DFT results

crystal  symmetry  functional  result
orthorhombic YRhPt  Imma  r2SCAN  average Bader charge of Y 1.71 e; average Bader charge of Rh -0.67 e; average Bader charge of Pt -1.04 e
Mg2UMoO6  R3  r²SCAN+U  average Bader charge of Mg 1.76 e; average Bader charge of U 2.79 e; average Bader charge of Mo 1.99 e; average Bader charge of O -1.38 e
monoclinic Sr3Pt2Sn4  C2/m  r2SCAN  average Bader charge of Sr 1.38 e; average Bader charge of Pt -1.43 e; average Bader charge of Sn -0.32 e
rhombohedral ordered Y2Sn0.25Ge0.75Te  R-3m  r²SCAN+rVV10  average Bader charge of Y 1.72 e; average Bader charge of Sn -1.93 e; average Bader charge of Ge -2.09 e; average Bader charge of Te -1.40 e
monoclinic C8H7BrO  Cc  r²SCAN+rVV10  average Bader charge of C 0.09 e; average Bader charge of H 0.07 e; average Bader charge of O -1.20 e; average Bader charge of Br -0.05 e
tetragonal Ca3Hg2In  P4/mmm  r2SCAN  average Bader charge of Ca 1.34 e; average Bader charge of Hg -1.38 e; average Bader charge of In -1.27 e
rock-salt HgSe  Fm-3m  r2SCAN  average Bader charge of Hg 0.45 e; average Bader charge of Se -0.45 e
tetragonal La2AcO4Br  P4/mmm  r2SCAN  average Bader charge of La 2.04 e; average Bader charge of Ac 2.27 e; average Bader charge of O -1.38 e; average Bader charge of Br -0.83 e
tetragonal Y4Sn2N  I4/mmm  r2SCAN  average Bader charge of Y 1.62 e; average Bader charge of Sn -2.23 e; average Bader charge of N -2.02 e
Ho5Os4Ge10  P4/mbm  r2SCAN  average Bader charge of Ho 1.62 e; average Bader charge of Os -1.14 e; average Bader charge of Ge -0.36 e
rhombohedral YPd4CuAl2  R-3m  r2SCAN  average Bader charge of Y 1.79 e; average Bader charge of Pd -1.34 e; average Bader charge of Cu 0.19 e; average Bader charge of Al 1.69 e
A15 niobium-germanium  -  r2SCAN  average Bader charge of Nb 0.39 e; average Bader charge of Ge -1.17 e
Pr3AsS5Cl2  Cc  r2SCAN  average Bader charge of Pr 2.04 e; average Bader charge of As 0.81 e; average Bader charge of S -1.08 e; average Bader charge of Cl -0.77 e
orthorhombic TaRh6Zn5  Cmmm  r2SCAN  average Bader charge of Ta 1.60 e; average Bader charge of Rh -0.62 e; average Bader charge of Zn 0.43 e
orthorhombic Ca5Al2  Ibam  r2SCAN  average Bader charge of Ca 1.20 e; average Bader charge of Al -3.01 e
orthorhombic V5Co  Cmmm  r2SCAN  average Bader charge of V 0.24 e; average Bader charge of Co -1.20 e